First-principles data

single layer of NbOI2-type NbOI2, at +4% strain along the halogen-bridged axis with the other axis held, uniform polarization reversal at fixed lattice, at the transition state by r2SCAN+rVV10 (remark: not checked against measurements) => shortest Nb-O bond distance (Nb coordination number 6) 1.84 Å, max d(Nb-O) for CN(Nb) = 6 2.05 Å, shortest Nb-I bond distance (Nb coordination number 6) 2.78 Å, max d(Nb-I) for CN(Nb) = 6 2.93 Å